Computed values

At the r2SCAN+rVV10 level, monoclinic potassium digermanate (K2Ge2O5) in Cc shows a shear modulus of elasticity of 24 GPa and a modulus of elasticity of 59 GPa.
According to r2SCAN+rVV10, tetragonal GaAuTe2 in I-42d (NSP calculation) has a volumetric mass density of 7.33 g/cm3, an E_coh of 3.19 eV atom⁻¹ and a total DOS at the Fermi energy of 0.002 per eV per atom.
According to r2SCAN, the (102) orthorhombic GaLa3Te2 surface in Fddd has a surface energy per unit area of 0.7 J m-2.
At the r2SCAN level, hexagonal Al3AuNb2 in P63/mmc shows a volumetric mass density of 8.04 g/cm3, an energy relative to the most stable decomposition products of -86 meV/atom, an E_coh of 5.02 eV atom⁻¹ and a total DOS at the Fermi energy of 0.28 per eV per atom.
At the r2SCAN level, orthorhombic Tl2Au3K3 in Cmcm shows a bulk modulus B0 of 26 GPa.
At the r2SCAN level, the (210) cubic ZnRu2W surface in Fm-3m shows a surface energy per unit area of 3.1 J m-2.
At the r2SCAN level, the (110) orthorhombic NbTiBiO6 surface in Pna21 shows a surface energy per unit area of 0.7 J m-2.
According to r2SCAN+rVV10, HgBeS2 in I-42d has a ΔEf of -0.7 eV atom⁻¹.
According to r2SCAN, Ti7Se in Fm-3m has a particle elongation (Gibbs–Wulff construction) of 1, a flatness of the minimum-surface-energy crystal shape of 1, a surface area fraction of the dominant form on the equilibrium crystal shape of 32 %, a weighted surface energy γ̄ (Wulff shape) of 1.66 J m-2, a 5 nm particle formation energy of 0.076 eV atom⁻¹ and a sphericity of the equilibrium crystal shape of 0.97.
At the r2SCAN+U level, the (010) monoclinic Ni2BiNa3O6 surface in C2/m shows a surface energy per unit area of 1.1 J m-2.
According to r2SCAN, a neutral Cu vacancy in monoclinic Cu3PSe3S in Cm (copper chemical potential at its upper limit) has an E_f of 0.1 eV.
At the r2SCAN level, the (11-2) surface of Fe7Ga3 in C2/m shows an E_vac − EF of 4.7 eV.